First-principles data

We ran GGA-PBEsol on Ti2MnPt2CuGa2 (space group P-4m2) and found that its volumetric mass density is 11.19 g/cc, its mean nearest-neighbour distance is 2.615 Å, its a-axis length is 4.014 Å, its cell length c is 6.852 Å and its average distance from the Ga site to its 8 nearest neighbors is 2.639 Å.
When ZrTa₃Ge₂ (space group Fmm2, No. 42) is calculated with r²SCAN, the volumetric mass density is 12.36 g/cc, the mean nearest-neighbour distance is 2.684 Å, the a-axis length is 5.267 Å, the b-axis lattice constant is 8.967 Å, the cell length c is 8.867 Å and the average distance from the Ge site to its 10 nearest neighbors is 2.697 Å.
When Zr₃Pt₂NiSi₃ (space group P3m1, No. 156) is calculated with r²SCAN, the volumetric mass density is 8.225 g/cc, the mean nearest-neighbour distance is 2.562 Å, the a-axis length is 4.250 Å, the cell length c is 10.41 Å and the Zr-site bond distance averaged over the first neighbor shell is 2.722 Å.
When Au2HfSSe2 (space group C2/m) is calculated with r²SCAN, the volumetric mass density is 8.986 g/cc, the mean nearest-neighbour distance is 2.501 Å, the a-axis length is 19.05 Å, the b-axis lattice constant is 3.912 Å, the cell length c is 7.577 Å and the lattice angle β of the conventional cell is 93.69 deg.